Compound; Space group; System; Functional; Result; measured
La5Co3NbO13; P2_1, No. 4; -; r2SCAN+U; bulk modulus K 135 GPa; -
Mg6SnO3; P-3m1, No. 164; -; r²SCAN; "minimum over directions of the r2SCAN phonon-limited resistivity ρ at room temperature 10.12 uOhm cm; resistivity anisotropy ρ_max/ρ_min (r2SCAN) 2103.4; phonon-limited resistivity at 77 K from the Ziman formula (r2SCAN) 2.62 uOhm cm; temperature coefficient of the phonon-limited resistivity at room temperature in r2SCAN 0.364 % per K; Drude relaxation time at room temperature (r2SCAN) 11.3 fs; Drude plasma frequency calculated with r2SCAN 5.35 eV"; -
NbSI3; C2; -; r2SCAN+rVV10; magnetic moment 0.00 μ_B/atom; -
alpha-gallium oxide hydroxide; Pnma, No. 62; treated as non-magnetic; r2SCAN+U; calculated E_gap 4.32 eV; GaO(OH) (α, Pnma): optical gap 5.27 eV (direct allowed transition, sol-gel dip-coated film on quartz, UV-VIS absorption)
ScTaIr2Sb2; I-42d, No. 122; -; r²SCAN; "modulus of elasticity in shear 75 GPa; elastic modulus 196 GPa"; -
Rb2Zn2As2Br; I4/mmm, No. 139; (103) face; r²SCAN; surface energy per unit area 0.37 J/m^2; -
CsGaTe2; C2/c, No. 15; (130) face; r2SCAN+rVV10; surface energy per unit area 0.21 J/m^2; -
LuBiB15C11N15H26Te3; P1, No. 1; -; HSE06 with spin-orbit coupling; "HSE06 spin splitting at the conduction band minimum 163 meV; HSE06 split-off energy at the conduction band minimum 1.798 eV"; -